DFT-LDA predicts that Mn2CoFe (space group P4/mmm) has a density of states within about 0.2 eV of the Fermi level of 1.127 states/eV per atom, a mean Fermi velocity of 2.203 10⁵ m/s, a spin polarisation near the Fermi level of 51.65 % and a largest spin moment on one atom of 1.899 μB.